amorphous Zr0.57Hf0.43O2 / r²SCAN+rVV10 (remark: a learned potential made the glass) / material density 7.271 g/cm³ / elastic modulus (E) 142 GPa / avg. CN of cations 6.56 / mean bond length ⟨d⟩ 2.127 angstrom / formation energy E_f -3.68 eV/atom